Calculated properties

With LAK on r2SCAN geometries, we obtain for Sn-doped GaN (P63mc, 1.39% of N sites substituted, 6.1×10²⁰ cm⁻³) (neutral dopants in a periodic supercell, undoped r2SCAN lattice parameters, without SOC) (remark: not checked against measurements) a calculated mean energy of the lowest minority-spin Sn p level in the gap (above the valence band edge) of 1.38 eV, a calculated bottom of the lowest minority-spin Sn p level in the gap (above the valence band edge) of 1.35 eV, a calculated top of the lowest minority-spin Sn p level in the gap (above the valence band edge) of 1.40 eV, a filling of the lowest minority-spin Sn p level in the gap of 100 % and a share on Sn of the lowest minority-spin Sn p level in the gap of 35 %.